Calculated properties

- Y2InN (Cmcm), (001) surface, 9.6 Å film: DFT-HSE06 average DOS within approximately ±0.2 eV of the Fermi level 0.439 states/eV per atom
- O3 Sr1 Ti1 (R-3c), neutral vacancy on the oxygen sublattice, 40-atom cell, from the pure elements: DFT-PBEsol energy of formation 5.36 eV
- cubic BaNbO3, antimony-on-niobium substitution, 1 in 8: DFT-r2SCAN (remark: doubtful: the k-mesh, or the interpolation on it, may be too coarse) average DOS within approximately ±0.4 eV of the Fermi level 0.312 states/eV per atom
- palmierite-type Ba3Nb2O8 (R-3m), tin-on-niobium substitution, 1 in 4: DFT-PBEsol calculated max. energy gap near EF 3.689 eV, calculated ε(lowest unoccupied) − ε(highest occupied) 0.000 eV
- Cd5 S2 Te3 (Imm2), (100) slab, 4.4 Å film: DFT (LDA) calculated VBM–CBM gap 2.10 eV
- RhCo2Ni (P4mm): SevenNet-l3i5 (machine-learned potential) bulk elastic modulus 220 GPa
- Ti4CSb2, (001) film, about 14 Å thick (on the ordered crystal's own axes), with V for the outermost Ti: DFT-PBEsol (remark: doubtful) maximum spin magnetic moment on a single atom 1.331 μ_B
- Mo1 Ta3 (Fm-3m), (110) slab, 9.2 Å film: DFT-r2SCAN average DOS within approximately ±0.2 eV of the Fermi level 0.990 states/eV per atom
- Al1 Fe3 Sc2 (P63/mmc), (10-10) slab, 12.9 Å film: DFT-PBEsol E_surf 2.16 J/m²
- Hg3STe2 (C2), Sb substituting for Te, 1 in 8: DFT-PBEsol ΔE_sub 0.73 eV
- Al1 As5 B1 Ga3 (Cm), iron-on-gallium substitution (site 2 of 3), 1 in 15: DFT-PBEsol ΔE_sub 1.91 eV
- Co1 Ni2 (P-3m1), (0001) slab, 12.0 Å film: WC electron work function 4.90 eV
- NiCu (R-3m), (10-11) surface, 8.5 Å film: DFT-r2SCAN electron work function 4.60 eV
- Sr2AgGe2 (C2/m), neutral Ag vacancy, 30-atom cell, from the pure elements: PET-OMAD-S (machine-learned potential) energy of formation 0.96 eV
- B2 Ga1 P3 (Cm), arsenic-on-phosphorus substitution (site 2 of 6), 1 in 12: DFT-PBEsol ΔE_sub 0.60 eV
- Cd2 Nb1 O7 Ta1 (Cm): HSE06+BSE electron–hole binding energy of the lowest direct excitonic state 0.782 eV, excitation energy of the lowest-lying bright excitonic state 4.064 eV, strong-absorption onset (α = 10 μm⁻¹) 4.084 eV, reflectivity R(λ = 589 nm) 13.02 %, refractive index at 589 nm 2.129
- H1 Hg1 I1 (P1), 2D slab, 1 layer: r2SCAN+D3(BJ) IP 6.41 eV
- C1 Hf1 N2 Zr2 (I4/mmm): r2SCAN+D3(BJ) volume per atom 12.1 A^3/atom
- Al1 Ni2 Si3 (C2221): DFT-HSE06 volume per atom 12.8 A^3/atom
- 1T-SnSe2: DD-PBE0 calculated max. energy gap near EF 1.277 eV, calculated ε(lowest unoccupied) − ε(highest occupied) 1.277 eV; vs expt.: band gap 1.0 eV
- Sc2SiTe (R-3m), (10-10) surface, 5.7 Å film: DFT-PBEsol electron work function 3.40 eV
- Sc2AgAuAl2 (P3): PET-OMAD-S (machine-learned potential) bulk elastic modulus 98 GPa
- Au1 Ba1 O2 (P63/mmc), (11-20) slab, 10.5 Å film: DFT-HSE06 (remark: doubtful: a missing or small moment may come from starting with too little spin, or none) calculated VBM–CBM gap 0.00 eV
- Cu3 Pd2 (C2/m), lithium-on-palladium substitution, 1 in 12: DFT-PBEsol average DOS within approximately ±0.4 eV of the Fermi level 0.397 states/eV per atom
- Al2 Fe25 (R-3m), far pair: DFT-r2SCAN average DOS within approximately ±0.4 eV of the Fermi level 0.774 states/eV per atom, spin polarization around the Fermi energy -67.26 %, net magnetic moment of the simulation cell (spin only) 68.37 μ_B, maximum spin magnetic moment on a single atom 2.907 μ_B
- Co1 Ga3 Sc3 Sn2 (P-62m), (10-10) slab, 12.0 Å film: DFT-r2SCAN average DOS within approximately ±0.2 eV of the Fermi level 0.476 states/eV per atom
- Hf5 S3 Zr1 (R3): DFT-r2SCAN density 10.23 g/cm^3, avg. NN distance rNN 2.587 angstrom, length of lattice vector a 5.965 angstrom, c-axis length 17.06 angstrom, average bond length from Zr to its 3 closest atoms 2.603 angstrom, average bond length from Hf to its 3 closest atoms 2.591 angstrom
- Au8 Ca1 Pd4 (C2/m), neutral calcium antisite on the palladium site, 26-atom cell, from the pure elements: r2SCAN+SOC (remark: doubtful: it includes the strain energy of another functional's geometry) energy of formation -0.88 eV
- ScZr3N (Pm-3m), neutral Zr vacancy, 35-atom cell: DFT-r2SCAN average DOS within approximately ±0.4 eV of the Fermi level 0.877 states/eV per atom
- Na2LiCoH6 (P-3m1), (11-20) surface, 5.0 Å film: DFT-PBEsol E_surf 0.38 J/m²
- Mg5Pt6In (Immm): DFT-PBEsol average DOS within approximately ±0.4 eV of the Fermi level 0.223 states/eV per atom, G_VRH 70.93 GPa, Young's modulus (Voigt–Reuss–Hill average) 182.9 GPa, Hill-averaged Poisson ratio 0.289, aggregate compressional wave velocity VP 4.387 km/s, transverse wave speed cT in a polycrystalline solid 2.389 km/s
- Al1 As1 Zr4 (P4/mcc), (101) slab, 6.3 Å film: HISS electron work function 3.49 eV